Compound  Space group  Functional  Result
monoclinic Cd₅(BO₃)₃F  #8  r²SCAN  EFG Vzz (F) 1.99 ×10²¹ V/m²; EFG asymmetry parameter η at the F site 0.80
orthorhombic Ac₂Al₃Si  #25  r²SCAN  EFG Vzz (Si) -1.14 ×10²¹ V/m²; EFG asymmetry parameter η at the Si site 0.83
BaNi2SnSb  P4/nmm  r²SCAN  EFG Vzz (Ba) 2.79 ×10²¹ V/m²; EFG asymmetry parameter η at the Ba site 0.00; magnitude of CQ(Ba) 15.9 MHz; highest pure quadrupole resonance frequency of barium 7.96 MHz; EFG Vzz (Sn) -14.4 ×10²¹ V/m²; EFG asymmetry parameter η at the Sn site 0.00
monoclinic RbTlHfSe₃  #11  r²SCAN+rVV10  EFG Vzz (Hf) -5.06 ×10²¹ V/m²; EFG asymmetry parameter η at the Hf site 0.58; magnitude of CQ(Hf) 412 MHz; highest pure quadrupole resonance frequency of hafnium 85.1 MHz
MnPd4PtP  P4/mmm  r²SCAN  EFG Vzz (Mn) 0.73 ×10²¹ V/m²; EFG asymmetry parameter η at the Mn site 0.00; magnitude of CQ(Mn) 5.82 MHz; highest pure quadrupole resonance frequency of manganese 1.75 MHz; EFG Vzz (P) 1.00 ×10²¹ V/m²; EFG asymmetry parameter η at the P site 0.00
tetragonal Cd₅OS₄  #119  r²SCAN  EFG Vzz (O) -6.55 ×10²¹ V/m²; EFG asymmetry parameter η at the O site 0.00; magnitude of CQ(O) 4.05 MHz; highest pure quadrupole resonance frequency of oxygen 1.22 MHz
trigonal Zr₂Pd₄In₃  #164  r²SCAN  EFG Vzz (Zr) 1.01 ×10²¹ V/m²; EFG asymmetry parameter η at the Zr site 0.00; magnitude of CQ(Zr) 4.28 MHz; highest pure quadrupole resonance frequency of zirconium 1.29 MHz
triclinic C₉H₁₀ClN₃O  #2  r²SCAN+rVV10  EFG Vzz (O) -11.9 ×10²¹ V/m²; EFG asymmetry parameter η at the O site 0.90; magnitude of CQ(O) 7.35 MHz; highest pure quadrupole resonance frequency of oxygen 1.98 MHz; EFG Vzz (Cl) 33.6 ×10²¹ V/m²; EFG asymmetry parameter η at the Cl site 0.15